DFT results

In2Al3P5 [#5], (100) slab, 4.4 Å thick by PBEsol+D3(BJ) → conduction band minimum below the vacuum level 3.9 eV
KBiSeTe [#160], P-on-Se substitution (P_{Se}), 1 out of 7 by HSE06 hybrid DFT (remark: doubtful: the moment doesn't fit the electron count, so bands are partly filled on this k-mesh) → calculated widest DOS gap near the Fermi level EF 1.494 eV, calculated gap between the highest occupied and lowest unoccupied levels 0.000 eV, net spin magnetization integrated over the cell 0.504 μ_B, maximum spin magnetic moment on a single atom 0.153 μ_B
In2GaAlSb4 [#6], neutral Al vacancy (V_{Al}) (site 2 of 2), relative to the pure elements, supercell of 32 atoms by r2SCAN meta-GGA (remark: doubtful) → E_f 2.6 eV
CeRuSiH [#129], neutral Si vacancy (V_{Si}), relative to the pure elements, supercell of 32 atoms by DFT (PBEsol) → E_f 4.2 eV
BaBi2O6 [#162], (10-11) slab, 11.1 Å thick by r2SCAN+rVV10 → surface formation energy 0.8 J m⁻²
BiInSb2Te6 [#1], neutral Te vacancy (V_{Te}) (site 3 of 6), relative to the pure elements, supercell of 30 atoms by HSE06+D3(BJ) (remark: doubtful: it includes the strain energy of another functional's geometry) → E_f 2.0 eV
LaNiAu2 [#63], (110) slab, 11.5 Å thick by HSE06 hybrid DFT (remark: doubtful: it includes the strain energy of another functional's geometry) → surface formation energy 1.1 J m⁻²
TiWN [#109], P-on-N substitution (P_{N}), 1 out of 10 by OFR2 → electronic density of states near the Fermi level (within about 0.4 eV) 0.561 states/eV per atom
TaNiAl2 [#123] by r2SCAN+rVV10 → formation enthalpy -0.5 eV/atom
Mo2Ru4CuAl [#166] by r2SCAN meta-GGA → a 4.279 Å, unit-cell edge length c 20.97 Å, density 10.29 g/cm^3, mean distance to the closest neighbouring atom 2.592 Å, minimum distance between any two atoms 2.572 Å
La2Y6Ge3Se5 [#166] by PET-OMat-S (machine-learned potential) → formation enthalpy -1.5 eV/atom
Ga2SeS [#160], two-dimensional crystal, thickness 1 layer by PBE0@PBE (remark: doubtful) → conduction band minimum below the vacuum level 2.9 eV